formula; space group; case; theory; result
WMo; Imma; (001) surface, 4.4 Å film; DFT-PBE; specific surface energy 2.90 J m-2
rhombohedral Sr₂N (distrontium nitride); R3̄m; (112̄0)-oriented surface, 5.7 Å film; DFT (LDA); vacuum work function 2.48 eV
hexagonal ordered W₀.₇₅Mo₀.₂₅Se₂; P6̄m2; W-site Fe (site 2 of 2), 1 in 9; rev-vdW-DF2; "net μ_spin per cell 1.999 μB; largest on-site spin moment 1.389 μB"
B2 ZrRu; Pm-3m; -; AM05; theoretical VBM–CBM gap 0.00 eV